[r2SCAN+rVV10] pyrite-type MgTe2 (Pa-3), (110) surface, ending in Te over Mg (out of Mg2Te2) and Te, from the bulk band edges: electron affinity χ = 4.18 eV
[r2SCAN+rVV10] wurtzite ZnTe (P63mc), Te and Zn on each other's sites, charge: 0: formation energy of a close antisite pair = 5.49 eV
[r2SCAN with HSE06 band edges] rhombohedral Zn4Se3S (R3m, #160), selenium vacancy, under growth conditions most conducive to the defect, on the 3a site at (0, 0, 0.81) (remark: further charges may be stable): formation energy with the Fermi level at midgap = 2.06 eV
[r2SCAN+rVV10 with HSE06 band edges] orthorhombic BaThBr6 (Pmma, #51), lanthanum dopant on a barium site (remark: further charges may be stable; Its formation energy is below zero at every Fermi level, so either the crystal takes up this defect in bulk, or a competing phase that would limit it isn't listed): number of unpaired spins in charge state +1 = 0.00, number of unpaired spins in charge state 0 = 1
[r²SCAN] hexagonal Zn4InGaO7 (P6_3/mmc, #194), neutral zinc vacancy, 4e site (0, 0, 0.17), under Zn-rich conditions: E_f = 6.39 eV
[r²SCAN] cubic Ba2EuReO6(100) slab (Fm-3m, #225), top layer O, then 2 Ba and, on the other side, top layer EuReO4, then O: average surface energy of the two slab faces = 1.01 J/m^2, mean direction-averaged surface stress (tensile positive) = 1.1 N/m
[r2SCAN with HSE06 band edges] orthorhombic GaAlN2 (Pmc2_1, #26), carbon dopant on a nitrogen site, under growth conditions most conducive to the defect, on the 2a site at (0, 0.17, 0.39): formation energy with the Fermi level at midgap = 2.47 eV
[r2SCAN with HSE06 band edges] chalcopyrite CuBSe2, selenium vacancy, under the most favorable growth conditions for the defect (remark: further charges may be stable): formation energy with the Fermi level at midgap = 1.99 eV
[DD-RSH-CAM] BaZn2Si2O7 (Cmcm), Al on Zn's site (remark: further charges may be stable): ε(+/-) − E_v = 7.22 eV, E_c − ε(+/-) = 0.43 eV
[r2SCAN+U+rVV10] monoclinic CuMnBr3 (P2_1/m, #11): nearest-neighbour bond length d(Cu–Br) = 2.44 Å, nearest-neighbour bond length d(Mn–Br) = 2.65 Å
[r2SCAN+rVV10] tetragonal Cd5TeS4(001) slab (I-4m2, #119), top layer half a plane of Cd, then S, Cd, S, Cd, S, Cd and S, from the bulk band edges: electron affinity χ = 4.46 eV
[r2SCAN+rVV10] CaMnBi2 (P4/nmm), dilute Al solute (remark: it replaces Mn; with a chemical potential of -0.15 eV for the replaced atom): enthalpy of dissolution of the solute from its elemental form = 0.46 eV